Simulation summary

[SCAN] In2NbVO8 in I-4, No. 82: energy of formation = -2.40 eV per atom
[SOGGA] Mg2Cd2Te3S in Cm, No. 8: energy of formation = -0.62 eV per atom
[optPBE-vdW] RbInP in C2/m, No. 12 (remark: doubtful: it includes the strain energy of another functional's geometry): energy of formation = -0.43 eV per atom
[PET-OMAD-S (machine-learned potential)] NbAu8 in I4/mmm, No. 139: energy of formation = 0.00 eV per atom